Simulation summary

| crystal | space group | case | theory | result |
|---|---|---|---|---|
| aluminum zirconium nitride (AlZr3N4) | Pm-3m | - | r²SCAN+rVV10 | energy of formation -1.64 eV per atom |
| Zr3In2N | P4132 | (210) surface | DFT (r2SCAN) | surface energy 1.48 J/m² |